Simulation summary

C2/m NbTe2(20-1) on F-43m SiC(110) by r2SCAN+rVV10 with HSE06 band edges (remark: this method failed a lab check: a barrier's change between two metals on one substrate) → electron barrier 0.50 eV, hole barrier 1.72 eV
ScPd₂Ga contact on GaN (0001) by r2SCAN with HSE06 band edges (remark: this method failed its lab check) → electron barrier 0.48 eV, hole barrier 2.67 eV
NbC contact on GaSb (110) by r2SCAN with HSE06 band edges (remark: this method failed a lab check: a barrier's change between two contacts on one III–V crystal; this method failed a lab check: a barrier's change between two nitrides or other such compounds on Si or Ge) → electron barrier 0.13 eV, hole barrier 0.40 eV
Y₅Si₃ contact on Si (001), with P segregation by r2SCAN with HSE06 band edges (remark: this method failed its lab check) → electron barrier 0.11 eV, hole barrier 1.01 eV
VNi₂Ga contact on H-terminated diamond (111) by r2SCAN with HSE06 band edges (remark: this method failed its lab check) → electron barrier 4.81 eV, hole barrier 0.49 eV
ZrH₂ (101) (I4/mmm) contact to Nd₂O₂Te (101) (I4/mmm) by r2SCAN+rVV10 with HSE06 band edges (remark: this method failed a lab check: a barrier's change between two metals on one substrate; 4f levels left out) → electron barrier 0.66 eV, hole barrier 1.51 eV
Gd3Si5 on Si(001), with segregated Sc by r2SCAN with HSE06 band edges (remark: this method failed its lab check; 4f levels left out) → electron barrier 0.29 eV, hole barrier 0.83 eV
Mo₃Os contact on H-terminated diamond (001) by r2SCAN with HSE06 band edges (remark: this method failed its lab check) → electron barrier 4.66 eV, hole barrier 0.64 eV
IrO2 on CdTe(110) by r2SCAN with HSE06 band edges (remark: this method failed a lab check: a barrier's change between two contacts on one III–V crystal; this method failed a lab check: a barrier's change between two nitrides or other such compounds on Si or Ge) → electron barrier 0.61 eV, hole barrier 0.63 eV
amorphous B1O1.09N0.27 on GaN by r2SCAN with hybrid band edges (remark: a learned potential made the glass; this method failed a lab check: barrier for electrons) → electron barrier 4.273 eV
Ni (111) on a corundum-structured In₂O₃ (011̄2) substrate by r2SCAN+rVV10 with HSE06 band edges → electron barrier -0.17 eV
Fd-3m ZrMo2(100) on P21/c La2Si2O7(011) by r2SCAN+rVV10 with HSE06 band edges (remark: this method failed a lab check: a barrier's change between two metals on one substrate) → electron barrier 2.80 eV, hole barrier 4.15 eV
CrP₂ contact on Si (111) by r2SCAN with HSE06 band edges (remark: this method failed its lab check) → electron barrier 0.52 eV, hole barrier 0.60 eV
Y₃Ge₅ contact on 4H-SiC (0001̄) by r2SCAN with HSE06 band edges (remark: this method failed its lab check) → electron barrier 2.18 eV, hole barrier 0.95 eV
TiIr₃ (100) (Pm3̄m) contact to CuSbS₂ (001) (Pnma) by r2SCAN+rVV10 with HSE06 band edges (remark: this method failed a lab check: a barrier's change between two metals on one substrate) → electron barrier 0.48 eV, hole barrier 1.16 eV
ZrRuSi contact on β-Ga₂O₃ (100) by r2SCAN with HSE06 band edges (remark: this method failed its lab check) → electron barrier 0.21 eV, hole barrier 3.98 eV
NiSi₂ contact on InP (001) by r2SCAN with HSE06 band edges (remark: this method failed a lab check: a barrier's change between two contacts on one III–V crystal; this method failed a lab check: a barrier's change between two nitrides or other such compounds on Si or Ge) → electron barrier 0.43 eV, hole barrier 0.91 eV
I41md TaAs(001) on P42/mnm RuIn3(001) by r2SCAN+rVV10 with HSE06 band edges (remark: this method failed a lab check: a barrier's change between two metals on one substrate) → electron barrier 0.36 eV, hole barrier 0.20 eV
LaIr2 on AlGaN2(000-1) by r2SCAN with HSE06 band edges (remark: this method failed its lab check) → electron barrier 1.72 eV, hole barrier 2.46 eV
Nb5Si3 on AlN(10-10) by r2SCAN with HSE06 band edges (remark: this method failed its lab check) → electron barrier 2.54 eV, hole barrier 3.06 eV
Ca₅Ge₃ contact on c-BN (110) by r2SCAN with HSE06 band edges (remark: this method failed its lab check) → electron barrier 1.93 eV, hole barrier 3.85 eV
ML GaSe in contact with Os (0001) by r2SCAN+rVV10 with HSE06 band edges (remark: this method failed a lab check: a barrier's change between two contacts, against spectra) → electron barrier 0.833 eV, hole barrier 2.155 eV
ML HfSe₂ in contact with TaSe₂ by r2SCAN+rVV10 with HSE06 band edges (remark: this method failed a lab check: a barrier's change between two contacts, against spectra) → electron barrier 0.781 eV, hole barrier 0.355 eV
As_Si at the TiSi(001)/Si(111) interface, impurity sheet density 1.95×10¹⁴ cm⁻² by HSE06 (remark: an idealized interface; the same calculation in r2SCAN failed its lab check) → electron barrier 0.23 eV, hole barrier 0.92 eV